Computed values

| Crystal | Case | Functional | Remark | Surface-normal component of the infrared intensity per cell [km/mol] |
|---|---|---|---|---|
| α-cristobalite SiO2(101) slab bearing 4.9 single silanols (≡Si-OH) per square nanometer of surface | band of the antisymmetric Hf-Cl stretch of Cl bonded to Hf (one mode per cell) at the reacting site before the step O-HfCl3* + MeOH → O-HfCl2(OMe)* + HCl (earlier: HfCl4 binds at O-H and loses Cl as HCl), simulation cell of 1.6 nm² | rev-vdW-DF2 | not checked against measurements; less sure, as it couples to atoms that were held | 4.5 |
| β-Si3N4(0001) covered with NH2 (6.0 nm⁻²) and NH (6.0 nm⁻²) | band of the N-H stretch of weakly hydrogen-bonded NH2 bonded to Si (one mode per cell) at the reacting site after the step N-H* + HfI4 → N-HfI3* + HI, simulation cell of 1.5 nm² | r2SCAN+rVV10 | not checked against measurements; the product may have lower forms | 28 |
| α-Al2O3(0001) surface without adsorbates | band of the antisymmetric C-H stretch of CH3 bonded to N (the lower in wavenumber of 2 such; 2 modes per cell) at the reacting site after the step SiMe2(NMe2)2 → SiMe2(NMe2)* + NMe2*, simulation cell of 1.4 nm² | rev-vdW-DF2 | not checked against measurements; other bonds also changed, which the equation doesn't show; the product may have lower forms | 4.4 |
| Si(110) surface with all other sites capped by H | band of the umbrella of GeH3 bonded to Si (2 modes per cell) at the reacting site after the step Ge2H6(g) → GeH3* + GeH3* (at two top atoms that face each other across a trough (bare Si and bare Si)), simulation cell of 1.3 nm² | r2SCAN+rVV10 | not checked against measurements; the product may have lower forms | 140 |